Calculated properties

AsOF (P2₁), initial structure: P1 | RPA@r2SCAN (remark: doubtful: it includes the strain energy of another functional's geometry) | energy relative to the P21 phase: 0.21 meV atom⁻¹